Simulation summary

formula & functional & E_v(LiC) - E_v(InSe) [eV] & E_c(LiC) - E_c(InSe) [eV] \\
\hline
InSe(0001) (P63/mmc) covered by LiC(011) & r2SCAN+rVV10 with HSE06 band edges & -0.417 & 3.10 \\